DFT (r2SCAN) predicts that a $\mathrm{Ga_{Hg}}$ center in Ag$_{2}$HgSiS$_{4}$ (I$\bar{4}$2m) (1 in 4) (remark: doubtful) has a total spin moment per cell of 0.185 μB and a largest atomic spin magnetic moment of 0.049 μB.
MS2 gives a $\mathrm{Te_{Cd}}^{0}$ center (site 4 of 6) in ordered CdS$_{0.5}$Te$_{0.5}$ (P3m1) (36-atom cell, from the pure elements) (remark: doubtful: it includes the strain energy of another functional's geometry) an energy of formation of 2.04 eV.
hybrid DFT (HSE06) gives intermetallic RuRh$_{2}$Pt$_{6}$ (C2/m) a near-Fermi-level density of states (DOS, window half-width ≈ 0.2 eV) of 1.013 states/eV per atom.
optPBE-vdW gives a $\mathrm{Cl_{S}}$ center (site 2 of 4) in a sheet of Hf$_{4}$ZrS$_{8}$Te$_{2}$ (1 in 24) a substitution energy E$_{sub}$ of -0.21 eV.
r2SCAN+SOC gives Ti2ZrMoC4 (R3m) a near-Fermi-level density of states (DOS, window half-width ≈ 0.4 eV) of 0.266 states/eV per atom.
BEEF-vdW predicts that the intermetallic CaGa$_{2}$Al(001) surface (Pnma) (16.7 Å film) (remark: doubtful: it includes the strain energy of another functional's geometry) has a surface energy σ of 0.86 J/m^2.
hybrid DFT (HSE06) predicts that the (100) surface of RbCaCl3 (P4/mbm) (11.0 Å film) has a surface energy σ of 0.25 J/m^2.
DFT (r2SCAN) predicts that a neutral Ni-on-Zr antisite (site 3 of 3) in Zr5Ni2 (P-1) (28-atom cell) has an average outward movement of the atoms coordinating the defect site of -0.709 Å and a max. displacement of host atoms of 1.198 Å.
hybrid DFT (HSE06) gives a $\mathrm{Ru_{Ta}}$ center in beta-TaNO (1 in 8) a theoretical highest occupied to lowest unoccupied eigenvalue gap of 1.549 eV, a total spin moment per cell of 1 μB and a largest atomic spin magnetic moment of 0.808 μB.
HSE06+BSE gives a sheet of ZrOTe (P4/nmm) (1 layer) a lowest direct exciton binding energy of 0.410 eV.
DFT (r2SCAN) gives a $\mathrm{Ti_{Te}}$ center in β-TeO$_{3}$ (1 in 8) a total spin moment per cell of 2 μB and a largest atomic spin magnetic moment of 0.212 μB.
TM gives the (11$\bar{2}$0) surface of rubidium bismuth fluoride RbBiF$_{6}$ (R$\bar{3}$) (11.7 Å film) (remark: doubtful: it includes the strain energy of another functional's geometry) a surface energy σ of 0.16 J/m^2.
SevenNet-l3i5 (machine-learned potential) predicts that a $\mathrm{V_{O}}^{0}$ center in YSO (Cmce) (36-atom cell, from the pure elements) has an energy of formation of 5.13 eV.
DFT (r2SCAN) predicts that La2Co3RhPt6 (C2/m) (remark: not the ground state) has an average distance from Rh to its 8 nearest neighbors of 2.649 Å and an average distance from Co to its 8 nearest neighbors of 2.609 Å.
r2SCAN+rVV10 predicts that the indium gallium antimonide In$_{2}$Ga$_{5}$Sb$_{7}$ (I$\bar{4}$m2) has a theoretical maximum gap around the Fermi energy of 0.243 eV and a theoretical highest occupied to lowest unoccupied eigenvalue gap of 0.243 eV.
DFT (r2SCAN) predicts that the chromium tin selenide Cr$_{4}$SnSe$_{8}$ (R$\bar{3}$m) has a near-Fermi-level density of states (DOS, window half-width ≈ 0.4 eV) of 0.391 states/eV per atom, a spin polarization near the Fermi level of 58.70 % and a largest atomic spin magnetic moment of 3.044 μB.
revTPSS gives a sheet of aluminum telluride AlTe an ionization potential of 5.16 eV.
hybrid DFT (HSE06) predicts that a $\mathrm{Ge_{i}}^{0}$ center in SnGe$_{8}$C (Cm) (30-atom cell) has a near-Fermi-level density of states (DOS, window half-width ≈ 0.4 eV) of 0.152 states/eV per atom.
WC predicts that a sheet of Mo$_{2}$Te$_{2}$SeS (remark: doubtful: it includes the strain energy of another functional's geometry) has a mixing enthalpy ΔH$_{mix}$ with respect to Mo$_{2}$SeS$_{3}$ and Mo$_{2}$Te$_{3}$Se in the same 2D structure of 0.079 meV atom⁻¹.
TASK gives a neutral As vacancy (site 3 of 3) in Al6PAs5 (C222) (48-atom cell) a total spin moment per cell of 0.989 μB and a largest atomic spin magnetic moment of 0.053 μB.
r2SCAN-L gives Au3O4 (P21/c) a near-Fermi-level density of states (DOS, window half-width ≈ 0.4 eV) of 0.377 states/eV per atom.
DFT-PBEsol gives Sb substituting for Ni (site 1 of 2) in CaNi4O8 (R-3m) (25% Sb) a near-Fermi-level density of states (DOS, window half-width ≈ 0.4 eV) of 0.210 states/eV per atom, a spin polarization near the Fermi level of 43.63 %, a total spin moment per cell of 3 μB and a largest atomic spin magnetic moment of 0.712 μB.
DFT (r2SCAN) predicts that the (001) surface of lanthanum cobalt germanide LaCoGe$_{2}$ (Cmcm) (12.6 Å film) has a near-Fermi-level density of states (DOS, window half-width ≈ 0.2 eV) of 0.711 states/eV per atom.
r2SCAN+D4 gives In$_{3}$Al$_{3}$N$_{4}$As$_{2}$ (Cm) a near-Fermi-level density of states (DOS, window half-width ≈ 0.4 eV) of 0.072 states/eV per atom.
optB88-vdW gives the (001) surface of yttrium silver selenide YAgSe$_{2}$ (P2$_{1}$2$_{1}$2$_{1}$) (20.4 Å film) an E$_{vac}$ − E$_{CBM}$ of 4.63 eV.
DFT (r2SCAN) predicts that the zirconium zinc indium carbide Zr$_{4}$ZnInC$_{2}$ (P$\bar{6}$m2) has a lattice parameter a of 3.339 Å, a lattice parameter c of 14.71 Å, a crystal density of 6.656 g/cm³, a mean NN distance of 2.497 Å and a shortest interatomic distance d$_{min}$ of 2.292 Å.
DFT-PBEsol gives a $\mathrm{V_{Al}}^{0}$ center (next to 6 Al, 2 Cu and 2 Pt) in intermetallic Pt$_{3}$Cu$_{2}$Al$_{10}$ (I4/mmm) (30-atom cell) a near-Fermi-level density of states (DOS, window half-width ≈ 0.4 eV) of 0.370 states/eV per atom.
BEEF-vdW predicts that a $\mathrm{C_{Se}}$ center (site 1 of 2) in 2H epsilon-GaSe (1 in 16) (remark: doubtful) has a substitution energy E$_{sub}$ of 4.03 eV.
r2SCAN+SOC predicts that a $\mathrm{Ir_{Si}}$ center in β-Si$_{3}$N$_{4}$ (1 in 18) (remark: doubtful) has a theoretical maximum gap around the Fermi energy of 1.262 eV. As measured, undoped Si3N4 (amorphous) has a band gap of 5.0 eV (298 K).
DFT-PBEsol gives a $\mathrm{Hg_{Zn}}$ center in lanthanum iridium zinc germanide La$_{2}$Ir$_{4}$ZnGe$_{3}$ (P$\bar{4}$m2) (1 in 4) a substitution energy E$_{sub}$ of 1.12 eV.
MS-B86bl predicts that a $\mathrm{Cl_{P}}$ center in cubic GaP (1 in 16) (remark: doubtful: it includes the strain energy of another functional's geometry) has a substitution energy E$_{sub}$ of 2.75 eV.
r2SCAN+D3(BJ) predicts that Zr$_{4}$AsN$_{2}$S (P$\bar{6}$m2) has a cell volume per atom of 15.2 Å3/atom.